First-principles data

CCSD(T)//ωB97X-D3(BJ) gives the gas-phase dissociation PMe2(OiPr) → PMe2 + OiPr (remark: not checked against measurements) a bond dissociation energy at 0 K of 3.74 eV.
CCSD(T)//ωB97X-D3(BJ) predicts that vapor-phase Co(CO)₂(NO)(NH₃) splitting into neutral Co(CO)₂(NO) and NH₃ fragments (remark: not checked against measurements; some of this molecule's thresholds have a large triples correction) has a bond dissociation energy at 0 K of 1.15 eV.
ωB97M-V//ωB97X-D3(BJ) predicts that the gas-phase dissociation V(SiMe3)Cl3 → VCl3 + SiMe3 (remark: not checked against measurements) has a bond dissociation energy at 0 K of 1.74 eV.
CCSD(T)//ωB97X-D3(BJ) predicts that the gas-phase dissociation La(NH2)(NMe2)2 → La(NMe2)2 + NH2 (remark: not checked against measurements) has a bond dissociation energy at 0 K of 3.92 eV.